the study of a defect (r2SCAN+rVV10, against HSE06's band edges, with one trapped carrier's self-interaction removed) gives Al(Si) in SiTeS [P2₁/c] a mid-gap defect formation energy in the most favourable chemical-potential limit of 0.44 eV.
the study of a defect (r2SCAN, against HSE06's band edges) gives Cuᵢ in CaTa₄O₁₁ [P6₃22] a mid-gap defect formation energy in the most favourable chemical-potential limit of 0.89 eV and a ΔEf of the interstitial (EF at mid-gap, μ of the pure element) of 0.89 eV.
the study of a defect (r2SCAN, against HSE06's band edges) predicts that B(P) in Cu₃PSe₂S₂ [Pmn2₁] has a mid-gap defect formation energy in the most favourable chemical-potential limit of 0.17 eV.
the study of a defect (r2SCAN+rVV10, against HSE06's band edges) predicts that Cuᵢ in Hg₂ZnSe₃ [Cc] has a mid-gap defect formation energy in the most favourable chemical-potential limit of 0.30 eV and a ΔEf of the interstitial (EF at mid-gap, μ of the pure element) of 0.30 eV.
the study of a defect (r2SCAN, against HSE06's band edges) predicts that Hᵢ in bismuth oxysulfide [Pnnm] has a mid-gap defect formation energy in the most favourable chemical-potential limit of 0.39 eV.
the study of a defect (r2SCAN, against HSE06's band edges, with one trapped carrier's self-interaction removed) gives Cu(Ga) in ordered GaAs₀.₇₅P₀.₂₅ [P4̄3m] a mid-gap defect formation energy in the most favourable chemical-potential limit of 0.70 eV.
the study of a defect (r2SCAN, against HSE06's band edges) predicts that As on Zr's site in ZrTaN3 [Pnma] has a mid-gap defect formation energy in the most favourable chemical-potential limit of 4.11 eV and an E_form (lowest-energy defect site, midgap EF, growth conditions favouring the defect) of 4.11 eV.
the study of a defect (r2SCAN+rVV10, against HSE06's band edges) gives Sn(Bi) in SrBi₂O₄ [C2/m] a mid-gap defect formation energy in the most favourable chemical-potential limit of 1.52 eV.